Compound & System & Method & Remark & Initial-state O 1s binding energy relative to the average for oxygen in the defect-free film [eV] & Defect-induced initial-state shift in the O 1s binding energy of the same atom [eV] \\
\hline
amorphous mixed oxide of indium, gallium and zinc in the atomic proportions 1:4:1 & O atom (bonded to 1 In, 2 Ga and 1 Zn; 2.72 Å from the defect) at an O vacancy holding one H (charge +1; as H on metal; the missing O was bonded to 3 Ga and 1 Zn; nearest metals Ga at 1.8 Å, Ga at 2.0 Å, Ga at 2.4 Å, Zn at 2.6 Å and Ga at 3.6 Å) & r2SCAN & not checked against measurements; a learned potential made the glass; without the cell's charged background, about 0.2 eV higher per unit of positive charge; with the core hole its sign may differ & 0.24 & 0.13 \\
amorphous In-Ga-Zn oxide (In:Ga:Zn = 2:1:3) & O atom (bonded to 3 In; 3.21 Å from the defect) at an O vacancy (charge 0; the missing O was bonded to 2 In and 2 Zn; nearest metals In at 1.6 Å, Zn at 1.8 Å, In at 2.3 Å, Zn at 2.5 Å and Zn at 3.4 Å) & r2SCAN & not checked against measurements; a learned potential made the glass; with the core hole its sign may differ & -0.46 & -0.27 \\